Calculated properties

When a vacancy of In next to a vacancy of O in bixbyite In2O3 in Ia-3 (charge 0, spin 1/2, on the In site with 6 O at a mean 2.19 Å, about C1 symmetry, nucleus: In with 6 O at 2.11 to 2.22 Å, 4.66 Å from the atom with the most spin) is calculated with r2SCAN on HSE06 geometries (remark: this charge is never the stable one), the ¹¹⁵In nuclear quadrupole coupling constant is 174 MHz and the local spin population from Voronoi analysis is 0.000 electrons.